| Compound | Space group | Method | Formation enthalpy [eV per atom] |
|---|---|---|---|
| cadmium metastannate | #155 | MACE-MPA-0+D3(BJ) (machine-learned potential) | -1.63 |